## ScSe2, Va_Se× defect (3-fold site) in a sheet, 36-atom supercell
HSE results
height difference Δz between the highest and lowest atoms: 4.096 angstrom
average outward breathing displacement of the defect's nearest neighbours: 0.480 angstrom
largest atomic shift in the host crystal: 1.075 angstrom

## RuTlOCl4, Va_Tl× defect in a sheet, 28-atom supercell
r²SCAN results
height difference Δz between the highest and lowest atoms: 3.253 angstrom
average outward breathing displacement of the defect's nearest neighbours: 0.030 angstrom
largest atomic shift in the host crystal: 0.411 angstrom

## ZrSHBr, Va_Br× defect in a sheet, 48-atom supercell
r²SCAN results
height difference Δz between the highest and lowest atoms: 3.624 angstrom
average outward breathing displacement of the defect's nearest neighbours: -0.028 angstrom
largest atomic shift in the host crystal: 0.124 angstrom

## SrS2O6, Cl substituting for S in a sheet, 12.5% Cl
HSE results
height difference Δz between the highest and lowest atoms: 3.630 angstrom
average distance from the dopant site to its 3 nearest neighbors: 1.474 angstrom
relative variation of the area per atom: -2.181 %

## Bi2Sb2S3Se3, neutral Se vacancy (next to 3 Bi and 2 Sb) in a sheet, 30-atom cell
HSE results
height difference Δz between the highest and lowest atoms: 5.226 angstrom
average outward breathing displacement of the defect's nearest neighbours: -0.060 angstrom
largest atomic shift in the host crystal: 0.259 angstrom

## ordered InTe0.125S0.25Se0.625, Se_S× defect (site 2 of 2) in a sheet, 32-atom supercell
r²SCAN results
height difference Δz between the highest and lowest atoms: 5.642 angstrom
average outward breathing displacement of the defect's nearest neighbours: 0.026 angstrom
largest atomic shift in the host crystal: 0.045 angstrom

## CaPb2O2Cl2, neutral Cl vacancy in a sheet, 35-atom cell
HSE results
height difference Δz between the highest and lowest atoms: 4.041 angstrom
average outward breathing displacement of the defect's nearest neighbours: 0.174 angstrom
largest atomic shift in the host crystal: 0.494 angstrom

## GeTe, Se_Te defect in a sheet, 6.25% Se substitution
HSE results
height difference Δz between the highest and lowest atoms: 1.578 angstrom
average distance from the dopant site to its 3 nearest neighbors: 2.556 angstrom
relative variation of the area per atom: -0.802 %

## CuI, Va_Cu× defect in a sheet, 36-atom supercell
r²SCAN results
height difference Δz between the highest and lowest atoms: 3.825 angstrom
average outward breathing displacement of the defect's nearest neighbours: -0.029 angstrom
largest atomic shift in the host crystal: 0.177 angstrom

## ordered GeSe0.5Te0.5 (space group #26), 2D sheet, thickness of 2 layers
r2SCAN+rVV10 results
remark: doubtful: the cell's symmetry or starting geometry may have kept it from a lower structure
height difference Δz between the highest and lowest atoms: 8.832 angstrom

## Ba2MgF6, (100)-oriented film, film thickness ~8 Å, plane indexed on the ordered lattice, H replacing the outermost F atoms
GGA-PBEsol results
height difference Δz between the highest and lowest atoms: 6.654 angstrom
nearest-neighbour distance from a substitution site to the rest of the slab: 2.517 angstrom

## YHBrI (space group P-3m1), sheet, 1 layer
HSE06+D3 results
height difference Δz between the highest and lowest atoms: 4.002 angstrom
a-axis length: 3.903 angstrom